ordered Na2.5Li0.5FeCO7P (space group Pm, monoclinic) | r2SCAN+U | EFG tensor eigenvalue V_zz for Li 0.17 ×10²¹ V/m² | asymmetry parameter of the electric field gradient at Li 0.87 | magnitude of e²qQ/h at the Li site 0.164 MHz | highest nuclear quadrupole resonance frequency of lithium 0.092 MHz